Task: estimate the transition-state theory with Eckart tunneling on ωB97M-V//ωB97X-D3(BJ) result for the gas-phase reaction MoO2Br2 + B(OH)(OSiH3)2 → MoO2(OB(OSiH3)2)Br + HBr (second reactant: a molecular model of boron's hydroxyl; surface modeled: silica) (remark: not checked against measurements; another of the model's groups binds in the highest saddle, which may lie too low).
Answer: log10 of the rate constant in cm³ molecule⁻¹ s⁻¹ (100 °C, high-pressure limit) -23.3, log10 of the rate constant in cm³ molecule⁻¹ s⁻¹ (200 °C, high-pressure limit) -21.8, log10 of the rate constant in cm³ molecule⁻¹ s⁻¹ (300 °C, high-pressure limit) -20.8 and log10 of the rate constant in cm³ molecule⁻¹ s⁻¹ (400 °C, high-pressure limit) -20.0